Formula	Space group	Case	Functional	Result
SnTiSrBaO6	Pmmm, no. 47	+2.4% isotropic strain within the (100) plane	LDA	conduction-band effective mass 0.40 m₀
GeSiC2	P-6m2, no. 187	-	rev-vdW-DF2	heat of formation 0.57 eV/atom